Li4TiO4 [Cmcm, No. 63] was studied in DFT-r2SCAN, where its compression modulus equals 87 GPa.
Within DFT-r2SCAN, NaPb2IO6 [P2_1/c, No. 14] is found to have a compression modulus of 65 GPa.
CsSbO2 [C2/c] was studied in r2SCAN+rVV10, where its compression modulus equals 28 GPa.
Na2PdC2 [P-3m1, No. 164] was studied in DFT-r2SCAN, where its compression modulus equals 49 GPa.